Crystal	Space group	System	Method	Calculated energy gap [eV]
Mg2ScCu	No. 139	-	HSE	0.00
ordered Ba0.5Sr0.5ZrO3	No. 44	-	GGA-PBEsol	3.49
Y2Rh2Zn(100)	No. 15	9.5 Å thick film	HSEsol	0.00
KGaPo2(101)	No. 140	8.2 Å thick film	WC	1.06
BaHfS3	Cmcm	-	GGA-PBEsol	0.34
Pd2AuIn2(100)	No. 127	3.7 Å thick film	v2-sregTM	0.00
CaGeSeO6(11-20)	No. 149	7.3 Å thick film	HISS+SOC	5.04
Ba4Au3Zn	No. 25	-	HSE	0.00
TiAl6(100)	No. 12	9.5 Å thick film	r²SCAN	0.00
Y2HfO5	No. 63	-	HSE06@PBE	5.85
InGa2B2P5	No. 160	-	GGA-PBEsol	0.00
MnMoP2	P63/mmc	(11-20) surface, 4.8 Å film	HSE12	0.00